Simulation summary

- initial complex formed between HfCl4 and N2H4 in the gas phase before protolytic cleavage to Hf(NH2NH)Cl3 and HCl, singlet state: r2SCAN-D4//ωB97X-D3(BJ) (remark: not checked against measurements) 298 K enthalpy referenced to the isolated reactants -108.2 kJ mol⁻¹